Computed values

low-density non-crystalline InGaZnO4 (mass density 5.24 g/cm³), O atom (bonded to 2 In, 1 Ga and 1 Zn; 2.86 Å from the defect) at an O vacancy holding one H (charge +1; as H on metal; the missing O was bonded to 2 In and 2 Zn; nearest metals Zn at 1.7 Å, In at 2.3 Å, Zn at 2.4 Å, In at 2.8 Å and Zn at 4.3 Å); LAK on r2SCAN geometries (remark: such values missed their lab check; a learned potential made the glass; includes a lasting rearrangement of the glass); ¹⁷O quadrupolar coupling constant C_Q 2.44 MHz